Formula & Case & Theory & Remark & ¹¹⁵In quadrupolar coupling constant C_Q [MHz] \\
\hline
InGaZnO$_{4}$ (amorphous, low density, 5.24 g/cm³) & In atom (bonded to 5 O; 2.44 Å from the defect) at an O vacancy holding one H (charge +1; as H on metal; the missing O was bonded to 2 In and 1 Ga; nearest metals Ga at 1.8 Å, In at 2.3 Å, In at 2.4 Å, Ga at 3.3 Å and In at 3.4 Å) & LAK on r²SCAN geometries & such values missed their lab check, which had only other elements; a learned potential made the glass & 283 \\